First-principles data

1. BiSb3As4Se4 (space group Cm): vdW-DF2 formation energy -0.11 eV per atom
2. L12 TiNi3: TPSS (remark: doubtful: it includes the strain energy of another functional's geometry) formation energy -0.47 eV per atom [observed: TiNi3 (D024, P63/mmc): formation enthalpy = -140 kJ/mol]
3. LaHgPb (space group P63mc): PET-MAD-S 1.6 (machine-learned potential) (remark: doubtful: it relaxed to a cell whose proportions differ from the given one's by over 8%) formation energy -0.57 eV per atom
4. In3GaAsSb3 (space group R3m): PET-OMat-S (machine-learned potential) formation energy -0.13 eV per atom
5. WNbSi4C6 (space group P3m1): HSE06 (remark: doubtful: it includes the strain energy of another functional's geometry) formation energy 0.08 eV per atom
6. iridium aluminum fluoride (IrAlF6) (space group R-3): HSE06 formation energy -2.60 eV per atom
7. Ca-Rh-In compound CaRhIn2 (space group Cmcm): optPBE-vdW formation energy -0.53 eV per atom
8. MgTaRh2 (space group Fm-3m): BLYP formation energy -0.65 eV per atom